Cr at the coincidence interface of Cu(111) with β-Si3N4(0001), one solute atom per 0.50 nm², matched at 9:1 surface cells, rotated by 0°, Si3N4 strained by -0.3% and -0.3% by r²SCAN (remark: not checked against measurements; an idealized interface, with no sites tried inside the Si3N4) → E$_{seg}$ at the most favorable segregation site, relative to a substitutional site in bulk Cu (negative if bound) -0.60 eV
zinc blende GaSb (No. 216), C$_{i}$ center by DD-RSH-CAM (remark: a lower state may be missing; a charge may not be stable; this method missed its lab check) → highest stable defect charge state 1 e
polar orthorhombic (Pca21) Hf$_{0.5}$Zr$_{0.5}$O$_2$ with Ce on 18.8% of the cation sites, stress-free, one quasi-random Hf13Zr13Ce6O64 cell, single domain, axis 1 the long one and 3 along the polarization as counted from fluorite by r2SCAN+rVV10 (remark: not checked against measurements) → second-order elastic constant C11 350 GPa, second-order elastic constant C22 389 GPa, second-order elastic constant C33 379 GPa, second-order elastic constant C23 141 GPa, second-order elastic constant C13 121 GPa, second-order elastic constant C12 149 GPa
V_Si at the Ca-terminated (110) surface of CrB-type CaSi, ideal cut, lowest-energy termination by RPBE (remark: the same calculation in r2SCAN missed its lab check on pure metals' adatoms; its lowest form is Ca vacancy plus Ca on Si's site; may not be converged with the cell's size; uses lower magnetic states in which it wasn't relaxed; this ideal face wouldn't be stable in equilibrium) → migration energy barrier in the [001] direction 0.82 eV, effective diffusion barrier along [001], formation energy plus migration barrier, stoichiometric crystal at 300 °C 1.06 eV, height of the saddle point above the unreconstructed defect for motion along [001] 0.58 eV
H$_2$O$_2$-mediated Si–O bond scission in the SiO$_2$ model cluster Si(OH)$_2$F-OSiH$_3$ in water without cleavage of the etchant's O–O bond, 3 further explicit waters, etchant at 1 mol/L, associative path by ωB97M-V/SMD//B3LYP-D4 (remark: this method missed its lab check) → electronic energy of the pre-reaction complex with respect to the separated reactants -43.8 kJ/mol, electronic energy of TS1 (Si–O bond formation and H transfer) relative to the separated reactants -9.3 kJ/mol, electronic energy of the first intermediate (adduct) relative to the separated reactants -14.4 kJ/mol, electronic energy of TS2 (H transfer) relative to the separated reactants 11.3 kJ/mol, E$_{el}$(INT2, adduct) − E$_{el}$(separated reactants) 3.7 kJ/mol, electronic energy of the third transition state (Si–O bond breaking) with respect to the separated reactants 11.8 kJ/mol
a-InGaZnO$_4$ (low density, 5.53 g/cc), Ga atom (bonded to 4 O at 1.81 to 1.86 Å) (the 2nd highest in coupling of 3 such), defect-free, quenched sample 1 by r²SCAN (remark: such values missed their lab check; a learned potential made the glass) → ⁷¹Ga quadrupolar coupling constant C_Q 12.6 MHz, EFG tensor asymmetry 0.40
gas-phase reaction IrH(PF3)4 → Ir(PF3)4 + H by a collision-limit estimate on ωB97M(2)//PBE0-D3(BJ) (remark: not checked against measurements) → upper limit of log10 k∞ (k∞ in s⁻¹) at 200 °C -21.2, upper limit of log10 k∞ (k∞ in s⁻¹) at 300 °C -14.3, upper limit of log10 k∞ (k∞ in s⁻¹) at 400 °C -9.5
HfO$_2$, tetragonal, S.G. P42/nmc, cation sites 6.25% Si and 6.25% Ce, stress-free, one quasi-random Hf28Si2Ce2O64 cell by HSE06 (remark: not checked against measurements; the tetragonal cell is distorted, and is tetragonal only on average; the cell is held, and may deform if free) → average ion-clamped dielectric constant ε$_∞$ 4.41
m-HfO$_2$, H$_{i}$-La$_{Hf}$, net spin 0 μB at charge 0 and 1 μB at charge -1 by HISS (remark: one charge is never the lowest (negative U); from an extrapolated curve; such barriers missed their lab check, and real ones can be far lower) → classical electron capture barrier at charge 0 from the configuration coordinate diagram 0.13 eV, Marcus barrier height for electron trapping at the defect with charge 0 0.15 eV
gas-phase reaction Ir(EtCp)(CO)2 → Ir(EtCp)(CO) + CO by a collision-limit estimate on CCSD(T)//PBE0-D3(BJ) with Lindemann falloff (remark: not checked against measurements; a ground state's spin is unsure; the products need a change of spin) → log k upper limit (base 10, k in s⁻¹) at 300 °C and 100 Pa N$_2$ -6.9
bare AlN(10-10) surface, C atom (bonded to 3 H and Al; one of 2 alike) of intact adsorbed AlMe3, coverage 1.08 per nm² by PBEsol ΔSCF on r2SCAN+rVV10 geometries (remark: its lab check passed, but had no case like this; at best metastable, as a reacted form is lower) → E$_B$(C 1s) (adsorbate-free surface E$_{vac}$ = 0, calibrated to one experimental line) 288.00 eV
gaseous W(NEt2)5 by PBE0-D3(BJ) → d$_{min}$(W-N), central atom to ligand 1.956 angstrom, largest W-N separation between central W and a ligand N 2.035 angstrom, partial charge on the central W from IAO population analysis 1.47 e, q$_{Bader}$(W), central atom 2.44 e
Mg$_3$TiNi$_2$ (No. 227), r2SCAN structure by HSE06 + Boltzmann transport with a constant mean free path (remark: the same calculation in r2SCAN missed its lab check) → 295 K Hall concentration (unsigned, from the mean Hall coefficient) 2.35 ×10²² cm⁻³, μ$_H$(295 K) per nm of mean free path 1.15 cm2/V·s
amorphous In-Ga-Zn-O (In:Ga:Zn = 1:3:2), O atom (bonded to 1 In, 1 Ga and 2 Zn at 1.89 to 2.33 Å), defect-free, quenched sample 2 by r²SCAN (remark: such values missed their lab check; a learned potential made the glass; the sign means little, as η is near 1) → ¹⁷O QCC (C_Q) -3.72 MHz, EFG tensor asymmetry 0.96
Ge(100)-(2×1):Br with one Br per dimer atom, etch step (*Ge)2GeBr2 + HBr(g) → (*Ge)GeBr3 + *GeH (HBr breaking the Ge-Ge back bond; once the site has reacted with 1 Br2), 1.28 nm² cell by r2SCAN+rVV10 (remark: not checked against measurements; includes the strain of a crowded layer; one ligand starts as a bridge to another atom) → reactant adsorption energy (negative if bound) -0.19 eV, reaction energy from separated reactants to product at the most favorable site found 0.67 eV
amorphous carbon-doped silicon oxide (SiCOH) with a methyl/Si molar ratio of unity (represented by Si$_{22}$C$_{22}$O$_{33}$H$_{66}$), one NH3 molecule, at one cell's lowest site, centred 1.94 Å from the nearest atom of the undisturbed glass, closest contact H to H 2.29 Å by rev-vdW-DF2 on r2SCAN+rVV10 geometries (remark: not checked against measurements; the glass is a bond-switching model) → ΔE$_{sol}$ (free gas → dissolved state, negative if exothermic) -0.36 eV